- amorphous In-Zn oxide (In:Zn = 5:1), In atom (bonded to 6 O; 3.28 Å from the defect) at interstitial H (charge +1; as a hydroxyl; nearest metals Zn at 2.3 Å, Zn at 2.3 Å, In at 2.5 Å, In at 2.6 Å and In at 2.7 Å): DFT (r2SCAN) (remark: not checked against measurements; a learned potential made the glass; without the cell's charged background, about 0.2 eV higher per unit of positive charge; with the core hole its sign may differ) initial-state chemical shift of the In 1s binding energy from its mean in the defect-free film 0.05 eV, initial-state In 1s core-level binding energy shift relative to the same atom in the defect-free structure 0.06 eV
- amorphous In-Ga-O with In:Ga = 3:1, In atom (bonded to 5 O and 1 H; to 6 O without the defect; 2.01 Å from the defect) at an O vacancy holding one H (charge -1; as H on metal; the missing O was bonded to 4 In; nearest metals In at 2.0 Å, In at 2.3 Å, In at 2.3 Å, In at 2.3 Å and In at 3.6 Å): DFT (r2SCAN) (remark: not checked against measurements; a learned potential made the glass; it may ionize in a larger cell; metals trap two of the electrons, and in HSE06 such forms are almost never as stable as charge +1; without the cell's charged background, about 0.2 eV higher per unit of positive charge; with the core hole its sign may differ) initial-state chemical shift of the In 1s binding energy from its mean in the defect-free film 0.32 eV, initial-state In 1s core-level binding energy shift relative to the same atom in the defect-free structure 0.24 eV
- amorphous In-Ga-O with In:Ga = 1:2, In atom (bonded to 6 O; 3.63 Å from the defect) at interstitial H (charge -1; as H on metal; nearest metals In at 1.9 Å, In at 2.0 Å, Ga at 3.2 Å, Ga at 3.2 Å and In at 3.5 Å): DFT (r2SCAN) (remark: not checked against measurements; a learned potential made the glass; usually not the lowest form at this charge; includes a lasting rearrangement of the glass; without the cell's charged background, about 0.2 eV higher per unit of positive charge; with the core hole its sign may differ) initial-state chemical shift of the In 1s binding energy from its mean in the defect-free film 0.10 eV, initial-state In 1s core-level binding energy shift relative to the same atom in the defect-free structure 0.09 eV